{"compound": "lithium carbide", "space_group": "No. 71", "method": "r²SCAN+rVV10", "calculated density [g cm⁻³]": 1.36, "decomposition energy ΔE_d (compound minus competing phases) [meV/atom]": 20, "energy of cohesion [eV per atom]": 4.73, "observed": "density 1.3 g/cm³ (orthorhombic)"}
{"compound": "MnPdGe", "space_group": "Ima2", "method": "DFT (r2SCAN)", "calculated density [g cm⁻³]": 8.43, "decomposition energy ΔE_d (compound minus competing phases) [meV/atom]": -25, "energy of cohesion [eV per atom]": 4.14, "DOS at the Fermi level [per eV per atom]": 0.31}
{"compound": "MoO₅S", "space_group": "No. 85", "method": "DFT (r2SCAN)", "calculated density [g cm⁻³]": 4.34, "decomposition energy ΔE_d (compound minus competing phases) [meV/atom]": 57, "energy of cohesion [eV per atom]": 4.88}
{"compound": "Ga₄Hf₂Mg₂Sc₅B₁₆", "space_group": "No. 187", "method": "DFT (r2SCAN)", "calculated density [g cm⁻³]": 5.42, "decomposition energy ΔE_d (compound minus competing phases) [meV/atom]": 28, "energy of cohesion [eV per atom]": 5.77, "DOS at the Fermi level [per eV per atom]": 0.22}
{"compound": "Sr₂Cs₃F₇", "space_group": "No. 139", "method": "r²SCAN+rVV10", "calculated density [g cm⁻³]": 4.36, "energy of cohesion [eV per atom]": 4.61}
{"compound": "In4Al2S9", "space_group": "P21", "method": "r²SCAN+rVV10", "calculated density [g cm⁻³]": 3.69, "decomposition energy ΔE_d (compound minus competing phases) [meV/atom]": 19, "energy of cohesion [eV per atom]": 3.97}
{"compound": "Sn₄Co₃Th₃", "space_group": "No. 220", "method": "DFT (r2SCAN)", "calculated density [g cm⁻³]": 9.78, "decomposition energy ΔE_d (compound minus competing phases) [meV/atom]": 41, "energy of cohesion [eV per atom]": 4.90, "DOS at the Fermi level [per eV per atom]": 0.84}
{"compound": "GaOF", "space_group": "No. 59", "method": "r²SCAN+rVV10", "calculated density [g cm⁻³]": 5.45, "decomposition energy ΔE_d (compound minus competing phases) [meV/atom]": 62, "energy of cohesion [eV per atom]": 4.65}
{"compound": "SrV6O15", "space_group": "P1", "method": "r²SCAN+U", "calculated density [g cm⁻³]": 3.92, "decomposition energy ΔE_d (compound minus competing phases) [meV/atom]": 1}
{"compound": "delafossite cuprous ferrite", "method": "r²SCAN+U", "calculated density [g cm⁻³]": 5.50, "observed": "density 5.52 g/cm³ (delafossite, calculated from cell of artificial material, X-ray density)"}
{"compound": "In₅Mg₃TlTe₁₂", "space_group": "No. 82", "method": "r²SCAN+rVV10", "calculated density [g cm⁻³]": 5.33, "decomposition energy ΔE_d (compound minus competing phases) [meV/atom]": 33}
{"compound": "Cu₆Pt₃Ge", "space_group": "No. 65", "method": "r²SCAN+rVV10", "calculated density [g cm⁻³]": 13.39, "decomposition energy ΔE_d (compound minus competing phases) [meV/atom]": 54, "energy of cohesion [eV per atom]": 4.89, "DOS at the Fermi level [per eV per atom]": 0.34}